At the r²SCAN level, Sr3Ir2O9 (C2) shows a formation energy of -1.9 eV per atom.
According to r²SCAN, GdAuS2 (C2/m) has a formation energy of -1.5 eV per atom.